Computed values

wurtzite-stannite Cu2CdGeS4 [Pmn21], (010) surface by DFT (r2SCAN) => surface energy 0.2 J/m²
LaY5Cu4 (121) surface [P4/m, tetragonal] by DFT (r2SCAN) => surface energy 1.1 J/m²